Calculated properties

Within r2SCAN+rVV10 with HSE06 band edges, the point defect Tm_Tb in TbKS2 (R-3m) (remark: 4f levels left out) is found to have a (0/+) charge transition level above the VBM of 0.01 eV and a (0/+) charge transition level below the CBM of 3.19 eV.

The point defect Ge_P in AlSr2GeP (P21/m) was studied in DD-RSH-CAM, where its (-/0) charge transition level above the VBM equals 0.51 eV and its (-/0) charge transition level below the CBM equals 0.15 eV.